Calculations on Ag2AlTi [Fm-3m] with DFT-HSE06 yield an elastic constant C44 of 78.20 GPa and a Poisson's ratio (Hill average) of 0.380.
With PET-OMat-S (machine-learned potential), we obtain for Al2BGaSb4 [R3m] an elastic constant C44 of 27.51 GPa, a Poisson's ratio (Hill average) of 0.263, a Vickers hardness (empirical estimate) of 4.546 GPa, a longitudinal speed of sound in a polycrystal of 4.444 km/s, a transverse speed of sound in a polycrystal of 2.519 km/s and an elastic Debye temperature of 277.3 K.
With PET-MAD-S 1.6 (machine-learned potential), we obtain for Cs2Mg2PSb [P4mm] an elastic constant C44 of 13.85 GPa, a Poisson's ratio (Hill average) of 0.189, a longitudinal speed of sound in a polycrystal of 3.255 km/s, a transverse speed of sound in a polycrystal of 2.017 km/s and an elastic Debye temperature of 207.8 K.
Calculations on Ca2Ga3Mg [R-3m] with PET-MAD-S 1.6 (machine-learned potential) yield an elastic constant C44 of 27.89 GPa, a Poisson's ratio (Hill average) of 0.222, a longitudinal speed of sound in a polycrystal of 4.621 km/s, a transverse speed of sound in a polycrystal of 2.764 km/s and an elastic Debye temperature of 325.2 K.